Computed values

We ran r²SCAN+U on fluorite-type manganese difluoride and found that its stabilization energy of the most stable spin configuration found, collinear or not, relative to the trial's own configuration is 0.0 meV per magnetic atom, its energy lowering due to spin noncollinearity with the structure frozen is 0.0 meV per magnetic atom, its energy lowering from the most stable collinear to a non-collinear spin structure is 0.0 meV per magnetic atom, its stabilisation energy of non-coplanar magnetic order with respect to the lowest-energy planar or collinear order is 0.0 meV per magnetic atom, its E_FM − E_min (minimum over collinear and non-collinear orders) is 7 meV per magnetic atom and its magnetisation μ₀M with spins free to rotate is 0.00 T.